With r²SCAN, we obtain for a neutral Al vacancy in Al6Ge5 (R-3c) a net moment change per monovacancy (ΔM_vac) of 0.00 Bohr magnetons.
With r2SCAN+U, we obtain for the neutral Vac_Ti defect in MgZnNiTi₃O₉ (P3) a net moment change per monovacancy (ΔM_vac) of 0.00 Bohr magnetons.
Calculations on the neutral Vac_Ni defect in NiSO₄ (nickel sulphate) (Cmcm) with r²SCAN yield a net moment change per monovacancy (ΔM_vac) of 2.68 Bohr magnetons.
Calculations on the neutral Vac_Te defect in Ge₃Te₄ (R3̄m) with r2SCAN+rVV10 yield a net moment change per monovacancy (ΔM_vac) of 0.00 Bohr magnetons.
Calculations on the neutral Vac_N defect in ScZrN₂ (P4/mmm) with r²SCAN yield a net moment change per monovacancy (ΔM_vac) of 0.00 Bohr magnetons.
Calculations on the neutral Vac_O defect in Ni₁₅O₁₆ (R3̄m) with r²SCAN yield a net moment change per monovacancy (ΔM_vac) of 2 Bohr magnetons.
Calculations on the neutral Vac_Zn defect in ZnIn₂Te₄ (zinc indium telluride) (I4̄) with r2SCAN+rVV10 yield a net moment change per monovacancy (ΔM_vac) of 0.00 Bohr magnetons.
With r2SCAN+rVV10, we obtain for the neutral Vac_Ag defect in LaAgTe₂ (P2/m) a net moment change per monovacancy (ΔM_vac) of 0.00 Bohr magnetons.
With r²SCAN, we obtain for the neutral Vac_Sr defect in SrMg₂Pd (Cmcm) a net moment change per monovacancy (ΔM_vac) of 0.00 Bohr magnetons.
With r2SCAN+rVV10, we obtain for a neutral Se vacancy in Cd2SeS (P3m1) a net moment change per monovacancy (ΔM_vac) of 0.00 Bohr magnetons.
Calculations on the neutral Vac_Ag defect in Ag₂GeS₃ (Cmc2₁) with r²SCAN yield a net moment change per monovacancy (ΔM_vac) of 0.00 Bohr magnetons.
With r²SCAN, we obtain for the neutral Vac_Cd defect in CdZn₂S₃ (Cc) a net moment change per monovacancy (ΔM_vac) of 0.00 Bohr magnetons.
With r²SCAN, we obtain for the neutral Vac_O defect in BaIrO₂ (Cmcm) a net moment change per monovacancy (ΔM_vac) of 0.29 Bohr magnetons.
Calculations on the neutral Vac_Si defect in Hf₃SiO₈ (P4̄3m) with r²SCAN yield a net moment change per monovacancy (ΔM_vac) of 0.00 Bohr magnetons.
With r2SCAN+rVV10, we obtain for the neutral Vac_S defect in orthorhombic potassium tetrathioantimonate a net moment change per monovacancy (ΔM_vac) of 0.00 Bohr magnetons.
Calculations on the neutral Vac_Ti defect in Ti₆WRh₅ (Cmmm) with r²SCAN yield a net moment change per monovacancy (ΔM_vac) of 0.00 Bohr magnetons.